DFT results

monoclinic HfO2, La atom occupying a Hf lattice site (La_Hf), charge 0, spin 1/2, about C1 symmetry, nucleus: Hf with 7 O at 2.02 to 2.46 Å, 2.04 Å from the atom with the most spin; DD-PBE0 on HSE06 geometries (remark: the isotropic part lacks core polarization); ¹⁷⁷Hf isotropic hyperfine parameter a_iso -21.7 MHz; axial hyperfine constant b of hafnium-177 with A∥ = a + 2b -0.94 MHz